Simulation summary

According to HSE06+D3, platinum disulfide in R3̄m has an energy of formation of -0.40 eV/atom. Experiment gives PtS2 (P-3m1) a formation enthalpy of -108.8 kJ/mol. At the r2SCAN meta-GGA level, LiAlSi2N4 in Pc shows an energy of formation of -1.40 eV/atom. At the r2SCANh level, PtSiS in P213 shows an energy of formation of -0.84 eV/atom. At the r2SCAN+rVV10 level, InSnGeAs in R3m shows an energy of formation of -0.14 eV/atom. At the r2SCANh level, Ag₂HgThTi₄O₁₂ in Immm shows an energy of formation of -2.67 eV/atom. According to r2SCAN meta-GGA, ScTaNbO2N3 in Cmc21 has an energy of formation of -2.17 eV/atom. At the r2SCAN meta-GGA level, TaMo₂Sn in P4₂/mmc shows an energy of formation of -0.03 eV/atom. At the PBE0 level, CsLuZnF₆ in Pnma shows an energy of formation of -3.40 eV/atom. At the HSE06+D3 level, SnPTe₃ in R3̄ shows an energy of formation of -0.01 eV/atom. According to r2SCAN meta-GGA, Lu4C3 in I-43d has an energy of formation of -0.47 eV/atom. According to r2SCAN meta-GGA, BeMo₃Se₄ in P1 has an energy of formation of -0.57 eV/atom. According to r2SCAN meta-GGA, Zn8Si18O41(BO3)2 in C2 has an energy of formation of -2.68 eV/atom. At the r2SCAN meta-GGA level, LuGa₂Al in Cmcm shows an energy of formation of -0.47 eV/atom. According to r2SCAN+U, La2NpO4S in Amm2 has an energy of formation of -3.50 eV/atom. At the r2SCAN+rVV10 level, Bi2SnTe4 in R-3m shows an energy of formation of -0.28 eV/atom. Measurements on it find a formation enthalpy of -170.5 kJ/mol (298 K, EMF). According to r2SCAN meta-GGA, Y₃ScO₆ in Ia3̄ has an energy of formation of -3.84 eV/atom. According to r2SCAN meta-GGA, Ca5Si2N6 in C2/m has an energy of formation of -1.35 eV/atom. According to r2SCAN meta-GGA, ZnAlSbTe in R3m has an energy of formation of -0.41 eV/atom. According to r2SCAN meta-GGA, PtBe in P213 has an energy of formation of -0.65 eV/atom. According to r2SCAN meta-GGA, Ba₄Zr(PO₄)₄ in R3̄m has an energy of formation of -3.08 eV/atom. At the r2SCAN meta-GGA level, BiCu3S4 in Pmn21 shows an energy of formation of -0.29 eV/atom. According to r2SCAN+rVV10, Ba₂Pb₅Te₂ in P4/nmm has an energy of formation of -0.86 eV/atom. According to r2SCAN meta-GGA, Rh₂PdIn₃Ge₄ in I4/mmm has an energy of formation of -0.36 eV/atom. At the r2SCAN+rVV10 level, BaIn4Te7 in P4/mbm shows an energy of formation of -0.61 eV/atom.